First-principles data

FeMnSi₄ (P4/mmm) / r2SCAN / near-Fermi-level density of states (DOS, window half-width ≈ 0.2 eV): 0.387 states/eV per atom / spin polarisation near the Fermi level: -27.04 % / maximum local spin moment: 0.823 μB
Ge₂MoTe₄ (C2/m) / LDA (remark: doubtful: it relaxed to a cell whose proportions differ from the given one's by over 8%) / near-Fermi-level density of states (DOS, window half-width ≈ 0.2 eV): 0.534 states/eV per atom
Ta₂P₃ (C2/m), cell parameters taken from W₂P₃ / HSE06 / near-Fermi-level density of states (DOS, window half-width ≈ 0.2 eV): 0.325 states/eV per atom
VC (P-6m2) / GW (G₀W₀@PBEsol) / near-Fermi-level density of states (DOS, window half-width ≈ 0.2 eV): 0.807 states/eV per atom / spin polarisation near the Fermi level: -1.85 %
Ni3FePt4 (P4/mmm) / OFR2 / near-Fermi-level density of states (DOS, window half-width ≈ 0.2 eV): 1.144 states/eV per atom / spin polarisation near the Fermi level: -53.37 % / maximum local spin moment: 3.056 μB
AlLaSi₂ (P3̄m1) / rev-vdW-DF2 / near-Fermi-level density of states (DOS, window half-width ≈ 0.2 eV): 0.293 states/eV per atom
InV₃ (P4/mmm) / HISS / near-Fermi-level density of states (DOS, window half-width ≈ 0.2 eV): 0.482 states/eV per atom / average electron speed at the Fermi level: 2.894 10⁵ m/s
Ti₂MgN (C2/m), cell parameters taken from MgZr₂N / HSE06 / near-Fermi-level density of states (DOS, window half-width ≈ 0.2 eV): 0.539 states/eV per atom / average electron speed at the Fermi level: 4.335 10⁵ m/s
AlCoMg₂ (P6₃/mmc) / r2SCAN / near-Fermi-level density of states (DOS, window half-width ≈ 0.2 eV): 0.737 states/eV per atom
Cu₄NiS₅ (I4̄) / BEEF-vdW / near-Fermi-level density of states (DOS, window half-width ≈ 0.2 eV): 0.901 states/eV per atom
MgSiB₄ (P6/mmm) / HSE12 / near-Fermi-level density of states (DOS, window half-width ≈ 0.2 eV): 0.113 states/eV per atom
NiPt₂ (Cmcm) / r2SCAN / near-Fermi-level density of states (DOS, window half-width ≈ 0.2 eV): 0.974 states/eV per atom / spin polarisation near the Fermi level: -51.90 % / maximum local spin moment: 1.004 μB
Sc₂Tl₂As₂O (I4/mmm), cell parameters taken from K₂Sc₂As₂O / SCAN+rVV10 / near-Fermi-level density of states (DOS, window half-width ≈ 0.2 eV): 0.130 states/eV per atom
Fe (elemental iron) (Fm3̄m) / LDA / near-Fermi-level density of states (DOS, window half-width ≈ 0.2 eV): 1.614 states/eV per atom / average electron speed at the Fermi level: 3.788 10⁵ m/s / spin polarisation near the Fermi level: -5.90 %
AgNi7 (R-3m) / r2SCAN / near-Fermi-level density of states (DOS, window half-width ≈ 0.2 eV): 1.198 states/eV per atom / spin polarisation near the Fermi level: -75.90 % / maximum local spin moment: 0.783 μB
Zn₆IrEuBa (P3m1), cell parameters taken from BaCaIrZn₆ / HSE06 / near-Fermi-level density of states (DOS, window half-width ≈ 0.2 eV): 0.411 states/eV per atom / spin polarisation near the Fermi level: 4.32 % / maximum local spin moment: 6.986 μB
Pb₄Fe₄LaCa (P4/mmm) / vdW-DF2 / near-Fermi-level density of states (DOS, window half-width ≈ 0.2 eV): 0.796 states/eV per atom / spin polarisation near the Fermi level: -24.16 % / maximum local spin moment: 2.686 μB
PtCo₅WTi (Pmm2) / HSEsol / near-Fermi-level density of states (DOS, window half-width ≈ 0.2 eV): 0.470 states/eV per atom
Si₅Ge₃C₂ (Cm), 9 GPa / SOGGA / near-Fermi-level density of states (DOS, window half-width ≈ 0.2 eV): 0.087 states/eV per atom
Nb₂PdSe₆ (C2/m) / rev-vdW-DF2 / near-Fermi-level density of states (DOS, window half-width ≈ 0.2 eV): 0.541 states/eV per atom
GeC (P21/m), at 2.5 GPa / TM / near-Fermi-level density of states (DOS, window half-width ≈ 0.2 eV): 0.135 states/eV per atom
VTi2Si2C5 (P3m1), -1.5% biaxial strain in the (11-20) plane / AM05 / near-Fermi-level density of states (DOS, window half-width ≈ 0.2 eV): 0.532 states/eV per atom / maximum local spin moment: 0.000 μB
Al₅IrTi₄ (P4/mmm) / PBEsol / near-Fermi-level density of states (DOS, window half-width ≈ 0.2 eV): 0.808 states/eV per atom
Ru2Ga2Ge (P-3m1) / SG4 / near-Fermi-level density of states (DOS, window half-width ≈ 0.2 eV): 0.506 states/eV per atom
Ga₂CoHf₆ (P6̄2m), 8 GPa / r2SCAN / near-Fermi-level density of states (DOS, window half-width ≈ 0.2 eV): 0.971 states/eV per atom
Cu7Ag2 (P-31m), +1.5% shear strain between [0001] and [1-100] / HSE06 (remark: doubtful) / near-Fermi-level density of states (DOS, window half-width ≈ 0.2 eV): 0.197 states/eV per atom
Zr₄MgN₅ (Immm), (001) plane strained biaxially by -1.5% / BEEF-vdW / near-Fermi-level density of states (DOS, window half-width ≈ 0.2 eV): 0.251 states/eV per atom / E(ε) − E(0): 8.522 meV per atom / mean in-plane normal stress in the tension-positive convention: -7.571 GPa
FeB-type TiSi (Pnma), +2.25% shear strain between [001] and [010] / TM / near-Fermi-level density of states (DOS, window half-width ≈ 0.2 eV): 0.296 states/eV per atom
Hf3TiN2 (Amm2), +1% biaxial strain in the (001) plane / rSCAN / near-Fermi-level density of states (DOS, window half-width ≈ 0.2 eV): 0.429 states/eV per atom
Ca2Pt2Pd2P3 (I-4m2) / AM05 / near-Fermi-level density of states (DOS, window half-width ≈ 0.2 eV): 0.423 states/eV per atom
Ni₃PdSc₄ (R3̄m), (0001) plane strained biaxially by -3% / r2SCAN / near-Fermi-level density of states (DOS, window half-width ≈ 0.2 eV): 0.642 states/eV per atom / E(ε) − E(0): 18.46 meV per atom / mean in-plane normal stress in the tension-positive convention: -5.974 GPa
Co₄Pt₄Ge (I4/mmm) / LDA / near-Fermi-level density of states (DOS, window half-width ≈ 0.2 eV): 1.124 states/eV per atom / spin polarisation near the Fermi level: -53.30 % / shear modulus (VRH average): 96.66 GPa / isotropic Young's modulus in the Voigt–Reuss–Hill (VRH) scheme: 256.4 GPa / C11: 360.3 GPa / C12: 157.2 GPa